Relaxed structures from a DFT study of the reaction Pb (adatom) + As (top layer) → Pb (top layer) + As (adatom) (incorporation of an adatom) on clean Si(001)-2×1, with its top layer of As

They can include metastable forms and reference structures, such as a clean host or a free molecule. Learned potentials proposed many of the starting structures, and made any amorphous part.

A slab (As16H32PbSi96), relaxed in r2SCAN+rVV10 with the first 64 atoms held:
145
Lattice="15.3748 0 0 0 15.3748 0 0 0 25" pbc="T T F"
H 1.922 0.789 6
H 5.766 0.789 6
H 9.609 0.789 6
H 13.453 0.789 6
H 1.922 3.055 6
H 5.766 3.055 6
H 9.609 3.055 6
H 13.453 3.055 6
H 1.922 4.633 6
H 5.766 4.633 6
H 9.609 4.633 6
H 13.453 4.633 6
H 1.922 6.899 6
H 5.766 6.899 6
H 9.609 6.899 6
H 13.453 6.899 6
H 1.922 8.476 6
H 5.766 8.476 6
H 9.609 8.476 6
H 13.453 8.476 6
H 1.922 10.742 6
H 5.766 10.742 6
H 9.609 10.742 6
H 13.453 10.742 6
H 1.922 12.32 6
H 5.766 12.32 6
H 9.609 12.32 6
H 13.453 12.32 6
H 1.922 14.586 6
H 5.766 14.586 6
H 9.609 14.586 6
H 13.453 14.586 6
Si 1.922 1.922 6.968
Si 5.766 1.922 6.968
Si 9.609 1.922 6.968
Si 13.453 1.922 6.968
Si 1.922 5.766 6.968
Si 5.766 5.766 6.968
Si 9.609 5.766 6.968
Si 13.453 5.766 6.968
Si 1.922 9.609 6.968
Si 5.766 9.609 6.968
Si 9.609 9.609 6.968
Si 13.453 9.609 6.968
Si 1.922 13.453 6.968
Si 5.766 13.453 6.968
Si 9.609 13.453 6.968
Si 13.453 13.453 6.968
Si 0 1.922 8.327
Si 3.844 1.922 8.327
Si 7.687 1.922 8.327
Si 11.531 1.922 8.327
Si 0 5.766 8.327
Si 3.844 5.766 8.327
Si 7.687 5.766 8.327
Si 11.531 5.766 8.327
Si 0 9.609 8.327
Si 3.844 9.609 8.327
Si 7.687 9.609 8.327
Si 11.531 9.609 8.327
Si 0 13.453 8.327
Si 3.844 13.453 8.327
Si 7.687 13.453 8.327
Si 11.531 13.453 8.327
Si 11.545 0.005 9.672
Si 15.362 0.005 9.672
Si 3.888 3.844 9.687
Si 7.643 3.844 9.687
Si 11.573 3.844 9.684
Si 15.332 3.844 9.684
Si 3.864 7.693 9.695
Si 7.667 7.693 9.695
Si 11.548 7.681 9.669
Si 15.358 7.681 9.669
Si 3.884 11.53 9.691
Si 7.647 11.53 9.691
Si 11.571 11.532 9.677
Si 15.334 11.532 9.677
Si 3.864 15.37 9.697
Si 7.667 15.37 9.697
Si 1.922 3.843 10.937
Si 9.609 3.843 10.937
Si 1.915 11.539 10.946
Si 9.616 11.539 10.946
Si 1.909 7.732 10.991
Si 9.622 7.732 10.991
Si 1.91 15.324 10.998
Si 9.621 15.324 10.998
Si 5.766 0.019 11.123
Si 13.453 0.069 11.052
Si 13.453 3.843 11.149
Si 13.453 7.618 11.054
Si 5.765 7.665 11.121
Si 13.453 11.533 11.118
Si 5.766 3.842 11.162
Si 5.766 11.534 11.156
Si 1.918 1.914 12.235
Si 9.613 1.914 12.234
Si 1.917 5.772 12.235
Si 9.614 5.773 12.236
Si 1.868 9.677 12.319
Si 9.663 9.677 12.319
Si 1.897 13.387 12.344
Si 9.634 13.387 12.344
Si 13.453 9.513 12.403
Si 13.453 13.553 12.405
Si 5.766 9.564 12.524
Si 5.765 13.496 12.526
Si 5.766 1.916 12.574
Si 13.453 1.923 12.553
Si 5.765 5.769 12.574
Si 13.453 5.762 12.551
Si 0.162 1.915 13.742
Si 11.37 1.914 13.742
Si 0.16 5.771 13.743
Si 11.371 5.771 13.743
Si 0 9.62 13.743
Si 11.53 9.619 13.743
Si 0.006 13.447 13.738
Si 11.525 13.447 13.737
Si 3.666 1.913 13.752
Si 7.865 1.914 13.752
Si 3.667 5.769 13.752
Si 7.864 5.769 13.752
Si 3.702 9.623 13.756
Si 7.829 9.622 13.755
Si 3.738 13.444 13.775
Si 7.793 13.444 13.774
As 12.136 11.534 15.139
As 14.768 11.535 15.14
As 0.632 3.844 15.171
As 3.187 3.843 15.176
As 8.344 3.843 15.176
As 10.899 3.844 15.171
As 0.594 7.706 15.164
As 3.163 7.7 15.171
As 8.367 7.7 15.171
As 10.936 7.707 15.164
As 3.449 11.541 15.21
As 8.088 11.541 15.208
As 0.605 15.357 15.164
As 3.173 15.366 15.177
As 8.359 15.366 15.177
As 10.926 15.356 15.163
Pb 5.769 10.407 16.234

A slab (As16H32PbSi96), relaxed in r2SCAN+rVV10 with the first 64 atoms held:
145
Lattice="15.3748 0 0 0 15.3748 0 0 0 25" pbc="T T F"
H 1.922 0.789 6
H 5.766 0.789 6
H 9.609 0.789 6
H 13.453 0.789 6
H 1.922 3.055 6
H 5.766 3.055 6
H 9.609 3.055 6
H 13.453 3.055 6
H 1.922 4.633 6
H 5.766 4.633 6
H 9.609 4.633 6
H 13.453 4.633 6
H 1.922 6.899 6
H 5.766 6.899 6
H 9.609 6.899 6
H 13.453 6.899 6
H 1.922 8.476 6
H 5.766 8.476 6
H 9.609 8.476 6
H 13.453 8.476 6
H 1.922 10.742 6
H 5.766 10.742 6
H 9.609 10.742 6
H 13.453 10.742 6
H 1.922 12.32 6
H 5.766 12.32 6
H 9.609 12.32 6
H 13.453 12.32 6
H 1.922 14.586 6
H 5.766 14.586 6
H 9.609 14.586 6
H 13.453 14.586 6
Si 1.922 1.922 6.968
Si 5.766 1.922 6.968
Si 9.609 1.922 6.968
Si 13.453 1.922 6.968
Si 1.922 5.766 6.968
Si 5.766 5.766 6.968
Si 9.609 5.766 6.968
Si 13.453 5.766 6.968
Si 1.922 9.609 6.968
Si 5.766 9.609 6.968
Si 9.609 9.609 6.968
Si 13.453 9.609 6.968
Si 1.922 13.453 6.968
Si 5.766 13.453 6.968
Si 9.609 13.453 6.968
Si 13.453 13.453 6.968
Si 0 1.922 8.327
Si 3.844 1.922 8.327
Si 7.687 1.922 8.327
Si 11.531 1.922 8.327
Si 0 5.766 8.327
Si 3.844 5.766 8.327
Si 7.687 5.766 8.327
Si 11.531 5.766 8.327
Si 0 9.609 8.327
Si 3.844 9.609 8.327
Si 7.687 9.609 8.327
Si 11.531 9.609 8.327
Si 0 13.453 8.327
Si 3.844 13.453 8.327
Si 7.687 13.453 8.327
Si 11.531 13.453 8.327
Si 3.888 0 9.687
Si 7.643 0 9.687
Si 11.574 0 9.684
Si 15.333 0 9.684
Si 3.863 3.849 9.697
Si 7.667 3.849 9.697
Si 11.544 3.838 9.672
Si 15.361 3.838 9.672
Si 3.884 7.688 9.691
Si 7.647 7.688 9.691
Si 11.571 7.686 9.677
Si 15.334 7.686 9.677
Si 3.864 11.526 9.695
Si 7.667 11.526 9.694
Si 11.548 11.537 9.669
Si 15.358 11.537 9.669
Si 1.922 0.001 10.937
Si 9.61 0.001 10.937
Si 1.915 7.679 10.946
Si 9.616 7.679 10.946
Si 1.91 3.894 10.998
Si 9.62 3.894 10.998
Si 1.909 11.486 10.991
Si 9.622 11.486 10.991
Si 13.453 0.001 11.149
Si 5.766 3.825 11.123
Si 13.453 3.774 11.052
Si 13.453 7.685 11.118
Si 5.766 11.554 11.121
Si 13.453 11.6 11.054
Si 5.766 0.001 11.162
Si 5.766 7.685 11.156
Si 1.918 1.93 12.235
Si 9.613 1.93 12.234
Si 1.918 13.446 12.236
Si 9.614 13.446 12.235
Si 1.897 5.831 12.344
Si 9.634 5.831 12.344
Si 1.868 9.541 12.319
Si 9.663 9.542 12.319
Si 13.453 5.666 12.405
Si 13.453 9.706 12.403
Si 5.765 5.722 12.526
Si 5.765 9.655 12.524
Si 5.765 1.927 12.574
Si 13.453 1.92 12.553
Si 5.766 13.45 12.574
Si 13.453 13.456 12.552
Si 0.162 1.929 13.742
Si 11.37 1.929 13.742
Si 0.005 5.772 13.738
Si 11.524 5.771 13.737
Si 0.001 9.599 13.744
Si 11.53 9.598 13.743
Si 0.161 13.447 13.743
Si 11.371 13.447 13.743
Si 3.667 1.93 13.752
Si 7.865 1.93 13.752
Si 3.738 5.774 13.775
Si 7.793 5.774 13.775
Si 3.703 9.596 13.755
Si 7.828 9.597 13.756
Si 3.667 13.449 13.753
Si 7.865 13.45 13.752
As 12.134 7.684 15.139
As 14.767 7.684 15.14
As 0.632 0 15.171
As 3.187 0.001 15.176
As 8.344 0.001 15.176
As 10.899 0 15.17
As 0.605 3.861 15.164
As 3.173 3.852 15.177
As 8.359 3.853 15.177
As 10.926 3.862 15.163
As 3.448 7.677 15.209
As 8.087 7.677 15.209
As 0.596 11.512 15.164
As 3.165 11.518 15.171
As 8.368 11.519 15.171
As 10.937 11.511 15.164
Pb 5.768 8.808 16.236

A slab (As16H32PbSi96), relaxed in r2SCAN+rVV10 with the first 64 atoms held:
145
Lattice="15.3748 0 0 0 15.3748 0 0 0 25" pbc="T T F"
H 1.922 0.789 6
H 5.766 0.789 6
H 9.609 0.789 6
H 13.453 0.789 6
H 1.922 3.055 6
H 5.766 3.055 6
H 9.609 3.055 6
H 13.453 3.055 6
H 1.922 4.633 6
H 5.766 4.633 6
H 9.609 4.633 6
H 13.453 4.633 6
H 1.922 6.899 6
H 5.766 6.899 6
H 9.609 6.899 6
H 13.453 6.899 6
H 1.922 8.476 6
H 5.766 8.476 6
H 9.609 8.476 6
H 13.453 8.476 6
H 1.922 10.742 6
H 5.766 10.742 6
H 9.609 10.742 6
H 13.453 10.742 6
H 1.922 12.32 6
H 5.766 12.32 6
H 9.609 12.32 6
H 13.453 12.32 6
H 1.922 14.586 6
H 5.766 14.586 6
H 9.609 14.586 6
H 13.453 14.586 6
Si 1.922 1.922 6.968
Si 5.766 1.922 6.968
Si 9.609 1.922 6.968
Si 13.453 1.922 6.968
Si 1.922 5.766 6.968
Si 5.766 5.766 6.968
Si 9.609 5.766 6.968
Si 13.453 5.766 6.968
Si 1.922 9.609 6.968
Si 5.766 9.609 6.968
Si 9.609 9.609 6.968
Si 13.453 9.609 6.968
Si 1.922 13.453 6.968
Si 5.766 13.453 6.968
Si 9.609 13.453 6.968
Si 13.453 13.453 6.968
Si 0 1.922 8.327
Si 3.844 1.922 8.327
Si 7.687 1.922 8.327
Si 11.531 1.922 8.327
Si 0 5.766 8.327
Si 3.844 5.766 8.327
Si 7.687 5.766 8.327
Si 11.531 5.766 8.327
Si 0 9.609 8.327
Si 3.844 9.609 8.327
Si 7.687 9.609 8.327
Si 11.531 9.609 8.327
Si 0 13.453 8.327
Si 3.844 13.453 8.327
Si 7.687 13.453 8.327
Si 11.531 13.453 8.327
Si 3.888 0 9.687
Si 7.643 0 9.687
Si 11.573 0 9.684
Si 15.332 0 9.684
Si 3.864 3.849 9.695
Si 7.667 3.849 9.695
Si 11.548 3.838 9.669
Si 15.358 3.838 9.669
Si 3.883 7.686 9.692
Si 7.648 7.686 9.692
Si 11.571 7.688 9.676
Si 15.334 7.688 9.676
Si 3.864 11.526 9.697
Si 7.667 11.526 9.697
Si 11.544 11.536 9.672
Si 15.362 11.536 9.671
Si 1.922 -0.001 10.937
Si 9.609 -0.001 10.937
Si 1.914 7.696 10.946
Si 9.617 7.696 10.946
Si 1.909 3.889 10.991
Si 9.622 3.889 10.991
Si 1.91 11.48 10.998
Si 9.621 11.48 10.998
Si 13.453 -0.001 11.149
Si 5.765 3.821 11.121
Si 13.453 3.775 11.053
Si 13.453 7.69 11.119
Si 5.766 11.549 11.123
Si 13.453 11.6 11.052
Si 5.765 7.69 11.156
Si 5.766 15.373 11.162
Si 1.917 1.929 12.235
Si 9.614 1.929 12.235
Si 1.918 13.445 12.235
Si 9.613 13.445 12.234
Si 1.868 5.833 12.319
Si 9.664 5.833 12.319
Si 1.897 9.544 12.345
Si 9.635 9.544 12.344
Si 13.453 5.669 12.402
Si 13.453 9.71 12.404
Si 5.765 5.72 12.524
Si 5.765 9.653 12.527
Si 5.765 1.925 12.573
Si 13.453 1.919 12.551
Si 5.766 13.447 12.574
Si 13.453 13.455 12.552
Si 0.16 1.928 13.742
Si 11.371 1.928 13.743
Si 0 5.774 13.743
Si 11.531 5.774 13.744
Si 0.006 9.606 13.738
Si 11.526 9.606 13.738
Si 0.161 13.447 13.742
Si 11.369 13.446 13.742
Si 3.667 1.925 13.752
Si 7.864 1.925 13.752
Si 3.703 5.779 13.755
Si 7.828 5.779 13.755
Si 3.738 9.601 13.775
Si 7.793 9.601 13.775
Si 3.667 13.444 13.752
Si 7.865 13.445 13.752
As 12.139 7.691 15.139
As 14.768 7.691 15.139
As 0.631 0.001 15.17
As 3.186 -0.001 15.176
As 8.345 0 15.176
As 10.9 0 15.17
As 0.595 3.862 15.165
As 3.164 3.856 15.17
As 8.366 3.857 15.171
As 10.936 3.862 15.165
As 3.446 7.697 15.21
As 8.089 7.698 15.208
As 0.604 11.515 15.164
As 3.172 11.523 15.177
As 8.359 11.523 15.177
As 10.927 11.515 15.164
Pb 5.768 6.572 16.236

A slab (As16H32PbSi96), relaxed in r2SCAN+rVV10 with the first 64 atoms held:
145
Lattice="15.3748 0 0 0 15.3748 0 0 0 25" pbc="T T F"
H 1.922 0.789 6
H 5.766 0.789 6
H 9.609 0.789 6
H 13.453 0.789 6
H 1.922 3.055 6
H 5.766 3.055 6
H 9.609 3.055 6
H 13.453 3.055 6
H 1.922 4.633 6
H 5.766 4.633 6
H 9.609 4.633 6
H 13.453 4.633 6
H 1.922 6.899 6
H 5.766 6.899 6
H 9.609 6.899 6
H 13.453 6.899 6
H 1.922 8.476 6
H 5.766 8.476 6
H 9.609 8.476 6
H 13.453 8.476 6
H 1.922 10.742 6
H 5.766 10.742 6
H 9.609 10.742 6
H 13.453 10.742 6
H 1.922 12.32 6
H 5.766 12.32 6
H 9.609 12.32 6
H 13.453 12.32 6
H 1.922 14.586 6
H 5.766 14.586 6
H 9.609 14.586 6
H 13.453 14.586 6
Si 1.922 1.922 6.968
Si 5.766 1.922 6.968
Si 9.609 1.922 6.968
Si 13.453 1.922 6.968
Si 1.922 5.766 6.968
Si 5.766 5.766 6.968
Si 9.609 5.766 6.968
Si 13.453 5.766 6.968
Si 1.922 9.609 6.968
Si 5.766 9.609 6.968
Si 9.609 9.609 6.968
Si 13.453 9.609 6.968
Si 1.922 13.453 6.968
Si 5.766 13.453 6.968
Si 9.609 13.453 6.968
Si 13.453 13.453 6.968
Si 0 1.922 8.327
Si 3.844 1.922 8.327
Si 7.687 1.922 8.327
Si 11.531 1.922 8.327
Si 0 5.766 8.327
Si 3.844 5.766 8.327
Si 7.687 5.766 8.327
Si 11.531 5.766 8.327
Si 0 9.609 8.327
Si 3.844 9.609 8.327
Si 7.687 9.609 8.327
Si 11.531 9.609 8.327
Si 0 13.453 8.327
Si 3.844 13.453 8.327
Si 7.687 13.453 8.327
Si 11.531 13.453 8.327
Si 3.884 0 9.684
Si 15.333 -0.001 9.685
Si 3.883 3.844 9.684
Si 7.645 3.845 9.689
Si 11.571 3.845 9.688
Si 15.333 3.844 9.685
Si 3.886 7.688 9.688
Si 7.642 7.685 9.684
Si 11.57 7.685 9.68
Si 15.346 7.681 9.674
Si 3.886 11.53 9.687
Si 7.642 11.533 9.685
Si 11.57 11.533 9.679
Si 15.346 11.537 9.674
Si 7.646 15.373 9.689
Si 11.57 15.373 9.688
Si 1.92 3.848 10.941
Si 9.61 3.851 10.949
Si 1.923 7.695 10.944
Si 9.606 7.691 10.935
Si 1.923 11.524 10.944
Si 9.605 11.528 10.934
Si 1.92 15.37 10.94
Si 9.609 15.367 10.95
Si 13.465 7.681 11.113
Si 13.464 11.536 11.114
Si 5.762 0 11.152
Si 13.451 0 11.152
Si 5.761 3.845 11.152
Si 13.451 3.842 11.151
Si 5.766 7.69 11.156
Si 5.765 11.53 11.156
Si 1.921 1.922 12.231
Si 9.608 1.922 12.238
Si 1.92 5.772 12.24
Si 9.604 9.61 12.228
Si 1.92 13.446 12.24
Si 9.601 5.781 12.253
Si 1.905 9.609 12.255
Si 9.599 13.437 12.253
Si 13.489 9.608 12.489
Si 5.761 1.922 12.569
Si 13.457 1.921 12.57
Si 5.756 5.764 12.571
Si 13.471 5.773 12.555
Si 5.763 9.61 12.576
Si 13.47 13.445 12.555
Si 5.755 13.456 12.57
Si 0.172 1.922 13.749
Si 7.854 1.922 13.749
Si 11.365 1.921 13.747
Si 11.385 5.74 13.738
Si 11.439 9.608 13.674
Si 11.383 13.476 13.738
Si 3.669 1.922 13.75
Si 0.168 5.773 13.756
Si 3.669 5.776 13.758
Si 7.841 5.774 13.765
Si 0.131 9.61 13.762
Si 3.667 9.61 13.759
Si 7.855 9.612 13.753
Si 0.167 13.445 13.756
Si 3.668 13.443 13.758
Si 7.838 13.444 13.765
As 10.886 7.735 15.084
As 10.889 11.483 15.082
As 0.641 -0.001 15.176
As 8.329 0 15.177
As 10.886 -0.001 15.182
As 0.639 3.845 15.176
As 3.196 3.845 15.176
As 8.329 3.843 15.178
As 10.888 3.843 15.181
As 0.6 7.701 15.189
As 3.196 7.692 15.188
As 8.293 7.686 15.204
As 0.601 11.519 15.189
As 3.196 11.527 15.187
As 8.29 11.538 15.204
As 3.197 15.373 15.177
Pb 12.304 9.618 16.754

A slab (As16H32PbSi96), relaxed in r2SCAN+rVV10 with the first 64 atoms held:
145
Lattice="15.3748 0 0 0 15.3748 0 0 0 25" pbc="T T F"
H 1.922 0.789 6
H 5.766 0.789 6
H 9.609 0.789 6
H 13.453 0.789 6
H 1.922 3.055 6
H 5.766 3.055 6
H 9.609 3.055 6
H 13.453 3.055 6
H 1.922 4.633 6
H 5.766 4.633 6
H 9.609 4.633 6
H 13.453 4.633 6
H 1.922 6.899 6
H 5.766 6.899 6
H 9.609 6.899 6
H 13.453 6.899 6
H 1.922 8.476 6
H 5.766 8.476 6
H 9.609 8.476 6
H 13.453 8.476 6
H 1.922 10.742 6
H 5.766 10.742 6
H 9.609 10.742 6
H 13.453 10.742 6
H 1.922 12.32 6
H 5.766 12.32 6
H 9.609 12.32 6
H 13.453 12.32 6
H 1.922 14.586 6
H 5.766 14.586 6
H 9.609 14.586 6
H 13.453 14.586 6
Si 1.922 1.922 6.968
Si 5.766 1.922 6.968
Si 9.609 1.922 6.968
Si 13.453 1.922 6.968
Si 1.922 5.766 6.968
Si 5.766 5.766 6.968
Si 9.609 5.766 6.968
Si 13.453 5.766 6.968
Si 1.922 9.609 6.968
Si 5.766 9.609 6.968
Si 9.609 9.609 6.968
Si 13.453 9.609 6.968
Si 1.922 13.453 6.968
Si 5.766 13.453 6.968
Si 9.609 13.453 6.968
Si 13.453 13.453 6.968
Si 0 1.922 8.327
Si 3.844 1.922 8.327
Si 7.687 1.922 8.327
Si 11.531 1.922 8.327
Si 0 5.766 8.327
Si 3.844 5.766 8.327
Si 7.687 5.766 8.327
Si 11.531 5.766 8.327
Si 0 9.609 8.327
Si 3.844 9.609 8.327
Si 7.687 9.609 8.327
Si 11.531 9.609 8.327
Si 0 13.453 8.327
Si 3.844 13.453 8.327
Si 7.687 13.453 8.327
Si 11.531 13.453 8.327
Si 3.886 -0.001 9.685
Si 15.336 0 9.684
Si 3.885 3.844 9.685
Si 7.648 3.845 9.688
Si 11.573 3.845 9.689
Si 15.334 3.844 9.684
Si 3.872 7.682 9.674
Si 7.649 7.686 9.679
Si 11.576 7.685 9.685
Si 15.333 7.688 9.687
Si 3.873 11.537 9.674
Si 7.649 11.533 9.68
Si 11.576 11.533 9.684
Si 15.332 11.53 9.688
Si 7.648 15.373 9.688
Si 11.574 15.373 9.689
Si 1.923 3.848 10.94
Si 9.609 3.851 10.95
Si 1.921 7.695 10.944
Si 9.613 7.691 10.934
Si 1.921 11.524 10.944
Si 9.613 11.527 10.935
Si 1.924 15.37 10.941
Si 9.609 15.367 10.949
Si 5.753 7.682 11.113
Si 5.754 11.537 11.114
Si 5.767 0.001 11.152
Si 13.458 0 11.152
Si 5.767 3.843 11.151
Si 13.456 3.844 11.152
Si 13.453 7.689 11.155
Si 13.453 11.53 11.156
Si 1.922 1.922 12.231
Si 9.611 1.922 12.238
Si 1.923 5.772 12.239
Si 9.614 9.609 12.229
Si 1.924 13.446 12.241
Si 9.619 5.781 12.252
Si 1.939 9.61 12.255
Si 9.618 13.438 12.254
Si 5.729 9.609 12.489
Si 5.761 1.922 12.57
Si 13.458 1.922 12.569
Si 5.747 5.774 12.554
Si 13.463 5.764 12.57
Si 13.456 9.609 12.576
Si 5.748 13.445 12.556
Si 13.463 13.456 12.57
Si 0.174 1.921 13.75
Si 3.671 1.922 13.749
Si 7.854 1.922 13.747
Si 11.365 1.922 13.749
Si 7.834 5.743 13.737
Si 7.779 9.61 13.674
Si 7.834 13.478 13.739
Si 0.175 5.775 13.757
Si 3.676 5.773 13.755
Si 11.379 5.775 13.765
Si 0.177 9.61 13.759
Si 3.712 9.609 13.763
Si 11.364 9.61 13.753
Si 0.175 13.442 13.758
Si 3.677 13.444 13.757
Si 11.38 13.445 13.765
As 8.328 7.734 15.083
As 8.333 11.483 15.083
As 3.203 -0.001 15.176
As 8.331 0.001 15.182
As 10.889 0.002 15.178
As 0.647 3.845 15.176
As 3.204 3.845 15.176
As 8.332 3.845 15.182
As 10.889 3.844 15.178
As 0.648 7.692 15.187
As 3.241 7.699 15.188
As 10.926 7.683 15.204
As 0.647 11.527 15.188
As 3.245 11.517 15.19
As 10.928 11.537 15.205
As 0.647 15.373 15.177
Pb 6.919 9.615 16.757

A slab (As16H32PbSi96), relaxed in r2SCAN+rVV10 with the first 64 atoms held:
145
Lattice="15.3748 0 0 0 15.3748 0 0 0 25" pbc="T T F"
H 1.922 0.789 6
H 5.766 0.789 6
H 9.609 0.789 6
H 13.453 0.789 6
H 1.922 3.055 6
H 5.766 3.055 6
H 9.609 3.055 6
H 13.453 3.055 6
H 1.922 4.633 6
H 5.766 4.633 6
H 9.609 4.633 6
H 13.453 4.633 6
H 1.922 6.899 6
H 5.766 6.899 6
H 9.609 6.899 6
H 13.453 6.899 6
H 1.922 8.476 6
H 5.766 8.476 6
H 9.609 8.476 6
H 13.453 8.476 6
H 1.922 10.742 6
H 5.766 10.742 6
H 9.609 10.742 6
H 13.453 10.742 6
H 1.922 12.32 6
H 5.766 12.32 6
H 9.609 12.32 6
H 13.453 12.32 6
H 1.922 14.586 6
H 5.766 14.586 6
H 9.609 14.586 6
H 13.453 14.586 6
Si 1.922 1.922 6.968
Si 5.766 1.922 6.968
Si 9.609 1.922 6.968
Si 13.453 1.922 6.968
Si 1.922 5.766 6.968
Si 5.766 5.766 6.968
Si 9.609 5.766 6.968
Si 13.453 5.766 6.968
Si 1.922 9.609 6.968
Si 5.766 9.609 6.968
Si 9.609 9.609 6.968
Si 13.453 9.609 6.968
Si 1.922 13.453 6.968
Si 5.766 13.453 6.968
Si 9.609 13.453 6.968
Si 13.453 13.453 6.968
Si 0 1.922 8.327
Si 3.844 1.922 8.327
Si 7.687 1.922 8.327
Si 11.531 1.922 8.327
Si 0 5.766 8.327
Si 3.844 5.766 8.327
Si 7.687 5.766 8.327
Si 11.531 5.766 8.327
Si 0 9.609 8.327
Si 3.844 9.609 8.327
Si 7.687 9.609 8.327
Si 11.531 9.609 8.327
Si 0 13.453 8.327
Si 3.844 13.453 8.327
Si 7.687 13.453 8.327
Si 11.531 13.453 8.327
Si 3.888 0 9.683
Si 7.646 0 9.687
Si 11.573 0 9.687
Si 15.331 0 9.683
Si 3.883 3.841 9.679
Si 7.642 3.844 9.683
Si 11.576 3.844 9.682
Si 15.334 3.841 9.68
Si 3.888 7.687 9.685
Si 7.65 7.688 9.69
Si 11.568 7.687 9.69
Si 15.33 7.687 9.685
Si 3.885 11.534 9.68
Si 7.642 11.531 9.682
Si 11.576 11.531 9.683
Si 15.335 11.534 9.679
Si 1.922 0 10.93
Si 9.609 0.001 10.944
Si 1.922 3.842 10.931
Si 9.609 3.841 10.929
Si 1.922 7.687 10.933
Si 1.922 11.533 10.931
Si 9.609 11.532 10.93
Si 9.609 7.688 10.959
Si 5.758 3.837 11.144
Si 13.46 3.836 11.144
Si 5.759 11.538 11.145
Si 13.46 11.538 11.145
Si 5.765 0.001 11.153
Si 13.454 -0.001 11.153
Si 5.768 7.687 11.152
Si 13.45 7.688 11.152
Si 1.921 1.921 12.228
Si 9.609 1.927 12.24
Si 1.921 5.764 12.226
Si 9.608 5.752 12.248
Si 1.922 9.611 12.226
Si 9.61 13.448 12.238
Si 1.923 13.454 12.228
Si 9.61 9.622 12.251
Si 5.766 1.921 12.569
Si 13.452 1.921 12.569
Si 5.755 5.754 12.553
Si 13.464 5.755 12.554
Si 5.755 9.619 12.554
Si 13.463 9.621 12.554
Si 5.766 13.454 12.569
Si 13.453 13.454 12.569
Si 0.171 1.921 13.742
Si 3.672 1.92 13.741
Si 7.833 5.7 13.747
Si 11.384 5.699 13.747
Si 0.173 5.762 13.741
Si 3.67 5.761 13.741
Si 0.173 9.613 13.741
Si 3.671 9.612 13.741
Si 0.172 13.454 13.742
Si 3.673 13.454 13.743
Si 7.855 1.932 13.755
Si 11.363 1.93 13.754
Si 7.833 9.676 13.751
Si 11.386 9.676 13.75
Si 7.856 13.448 13.752
Si 11.363 13.446 13.754
As 8.365 7.685 15.094
As 10.859 7.681 15.094
As 0.643 0 15.171
As 3.2 0 15.17
As 8.331 0.001 15.172
As 10.887 0.001 15.172
As 0.643 3.843 15.17
As 3.2 3.842 15.17
As 8.34 3.839 15.221
As 10.882 3.836 15.218
As 0.642 7.688 15.167
As 3.2 7.687 15.166
As 0.644 11.533 15.17
As 3.201 11.532 15.171
As 8.336 11.545 15.215
As 10.88 11.542 15.22
Pb 9.612 7.627 17.562
